{"formula": "interstitial O in amorphous In-Ga oxide (In:Ga = 1:1)", "case": "at a site where it rests at charge 0 as a peroxide ion, with O bonded to Ga at 1.94 Å, In at 2.27 Å, and O bonded to Ga at 1.89 Å, Ga at 2.07 Å", "xc": "HSE06", "remark": "a learned potential made the glass; not checked against measurements, and a related check on crystals missed; one site in one model", "transition level ε(2-/0) measured from the VBM [eV]": 2.01}
{"formula": "3C-silicon carbide", "case": "B incorporated on the Si sublattice neighboring a vacancy on the Si sublattice, 3C polytype, charge -1, spin 1, about Cs symmetry, nucleus: Si with 4 C at 1.84 to 1.90 Å, 3.73 Å from the atom with the most spin, mean of 2 alike", "xc": "r2SCAN on HSE06 geometries", "remark": "the ground state is unsure; may be spin-contaminated; the isotropic part lacks core polarization", "isotropic HFCC of ²⁹Si [MHz]": 14.8, "b(²⁹Si) (A∥ = a + 2b) [MHz]": 0.37}
{"formula": "amorphous 3:2:1 indium-gallium-zinc oxide", "case": "O atom (of a hydroxyl; neighbours Ga at 1.86 Å (which has 4 O), In at 2.19 Å (6 O); H at 0.995 Å; 1.0 Å from the defect) at interstitial H (charge +1; as a hydroxyl; nearest metals Ga at 2.5 Å, In at 2.7 Å, Zn at 2.8 Å, Ga at 3.1 Å and In at 3.1 Å), 1 eV smearing, energy calibration from the experimental ZnO peak position", "xc": "LAK with a full core hole on r2SCAN geometries", "remark": "such values missed their lab check; a learned potential made the glass; includes a lasting rearrangement of the glass", "leading-edge position of the O K-edge XAS at σ_abs = 0.25 Mb [eV]": 533.71, "O K-edge absorption centroid position in the 528–548 eV window [eV]": 539.39, "oxygen K-edge absorption peak energy (1st of 2 peaks) [eV]": 537.6, "O K-edge NEXAFS peak energy (2nd peak out of 2) [eV]": 541.2}
{"formula": "P in place of Ni at the Pnma-NiSi(010)/TaN(0001) coincidence interface, the latter Ta-terminated and WC-type", "case": "A = 1.42 nm² per solute, coincidence lattice of 5:19 surface meshes, azimuthal rotation 7.4°, TaN strained by 3.5% and -3%", "xc": "RPBE", "remark": "the same calculation in r2SCAN missed its lab check; an idealized interface, with no sites tried inside the TaN; the conductor would break within itself first", "Rice-Wang change in work of separation per solute atom, solute on the NiSi fracture surface (negative if embrittling) [eV]": -1.37}
{"formula": "polar Pca2₁ Hf0.5Zr0.5O2 containing Tb on 6.25% of cation sites together with compensating O-site vacancies on 1.56% of O sites", "case": "zero stress, single Hf15Zr15Tb2O63 SQS, homogeneous polarization switching via the tetragonal phase", "xc": "r2SCAN+rVV10", "average anion displacement relative to the cations [angstrom]": 0.535, "path-averaged Z* per anion [e]": -1.96}
{"formula": "cubic Sc2O3", "sg": "Ia-3", "case": "vacancy of O next to a vacancy of Sc, charge -3, on the Sc site with 6 O at 2.12 Å, atom: Sc with 5 O at 2.07 to 2.23 Å, 2.0 Å from the defect", "xc": "HSE06 ΔSCF on r2SCAN geometries", "remark": "such values missed their lab check, which had only other elements", "scandium 2p core-electron binding energy minus its value at the same site in the defect-free lattice [eV]": -2.33, "Sc 2p XPS chemical shift vs. the mean of all scandium sites in the defect-free crystal [eV]": -2.36}
{"formula": "MgZnO2, Pmc2₁ phase, with 12.5% of Zn replaced by Al (2.6 × 10^21 cm^-3)", "case": "ordered alloy, neutral dopants in a periodic supercell, undoped r2SCAN lattice parameters, without SOC", "xc": "LAK on r2SCAN geometries", "remark": "the same calculation in HSE06 missed its lab check", "calculated dopant-induced band-gap change ΔE_g between host-derived band edges [eV]": 0.017}
{"formula": "monoclinic ZrO2 (P21/c) with compensating vacancies on 1.56% of the O sites and 6.25 cat.% Al successively filling adjacent cation planes perpendicular to the b axis of the polar phase", "case": "no applied stress or strain, modeled with a Zr30Al2O63 cell", "xc": "r²SCAN", "remark": "not checked against measurements", "energy relative to the polar orthorhombic Pca2_1 phase [meV per formula unit]": -46.0}
{"formula": "gaseous GeMe(OH)3", "case": "name: trihydroxy(methyl)germane", "xc": "binary-encounter-Bethe (BEB) theory on G0W0 levels//ωB97X-D3(BJ)", "remark": "this method missed its lab check", "peak electron-impact total ionization cross section (TICS) [Å²]": 12.0}
{"formula": "C (carbon)", "sg": "Fd-3m, #227", "case": "substitutional Al atom neighboring a substitutional B atom, charge -1, spin 1/2, about C3v symmetry, nucleus: B with 3 C at 1.54 Å and 1 Al at 1.86 Å, part of the defect and with the most spin", "xc": "HSE06", "remark": "in a test radical the isotropic part was over 25% off the all-electron value", "smallest-magnitude ¹¹B A-tensor principal component [MHz]": -4.68, "boron-11 HFC principal value (second largest in magnitude) [MHz]": -4.68, "largest-magnitude principal value of A(¹¹B) [MHz]": 122, "core-polarization correction to the ¹¹B Fermi-contact hyperfine coupling [MHz]": -59.5}
{"formula": "amorphous In-Ga-O with In:Ga = 2:1", "case": "Ga atom (bonded to 4 O; 2.73 Å from the defect) at an O vacancy (charge +2; the missing O was bonded to 2 In and 1 Ga; nearest metals Ga at 2.0 Å, In at 2.3 Å, In at 2.5 Å, Ga at 2.7 Å and In at 3.0 Å)", "xc": "HSE06 on r2SCAN geometries", "remark": "such values missed their lab check; a learned potential made the glass", "C_Q(⁷¹Ga) [MHz]": 27.3}
{"formula": "(0001)-oriented β-Si3N4 with a mixed surface termination of F (6.0 per nm²) and NH (6.0 per nm²)", "case": "ligand transfer F* + HBr → Br* + HF, which hands Br to a top Si atom (originally bonded to 3 N and 1 F), 1.50 nm² supercell", "xc": "HSE06-D3(BJ)//r2SCAN+rVV10", "remark": "r2SCAN+rVV10 missed its lab check on barriers", "barrier height measured from the adsorbed state [eV]": 2.15, "E_TS relative to the separated reactants [eV]": 1.86, "E_TS − E_products(ads) [eV]": 1.56, "maximum energy climb along the path through desorption, from any state to a later one [eV]": 2.15}